{"compound": "GaN(0001), with three F for every four top Ga atoms", "system": "recoil ejection of F from the surface, kick along the outward normal to the F atom, which has 2 F-Ga bonds to the surface and lies 0.50 Å below the highest atom, 1.05 nm² cell at 0 K, one trajectory after a recoil of 6.17 eV", "method": "r²SCAN molecular dynamics", "peak restoring force on F [eV/Å]": 3.00, "vertical rise Δz of F at maximum force [Å]": 0.89, "polar angle of the outgoing velocity as the F comes free [deg]": 7, "tangential kinetic energy of the fluorine atom as it breaks free of the surface [eV]": 0.01, "instantaneous kinetic energy of the substrate atoms as the F breaks clear [eV]": 0.25, "maximum atomic displacement in the slab as the F atom clears the surface [Å]": 0.15}
{"compound": "GaSb (space group F-43m) doped with O to 1.1×10²¹ cm⁻³ (6.25% substitution of Sb)", "system": "q = 0 dopants in a periodic supercell, undoped-host r2SCAN+rVV10 lattice parameters, 3m site symmetry, scalar-relativistic", "method": "LAK on r²SCAN geometries", "remark": "not checked against measurements; another form is close in energy, and other methods may prefer it; its carriers are neither clearly free nor bound", "VBM shift upon doping, with host-core alignment [eV]": -0.196, "band-unfolding weight of the VBM state [%]": 75, "O character at the top of the valence band [%]": 1.7}
{"compound": "gas-phase reaction MoH2Cp2 + Si(OCH3)(OSiH3)3 → MoH2(CH3O)Cp + Si(OSiH3)3(cyclo[CHCHCHCHCH])", "system": "second reactant: a molecular model of a methoxy group; surface modeled: silica", "method": "PBE0-D3(BJ)//ωB97X-D3(BJ)", "remark": "not checked against measurements", "H(products) − H(reactants) at 298 K [kJ mol⁻¹]": 226.1}
{"compound": "Ni(CH2CHCH2)Cp adsorbed on Ni/Si-terminated NiSi(111) precovered with 1.9 (Cp) per nm²", "system": "1.54 nm² cell", "method": "RPBE//rev-vdW-DF2", "remark": "the same calculation in rev-vdW-DF2 missed its lab check on clean surfaces; the clean surface's cell may differ in width", "ΔΔE_ads vs. clean surface (positive = weaker binding) [eV]": 0.36}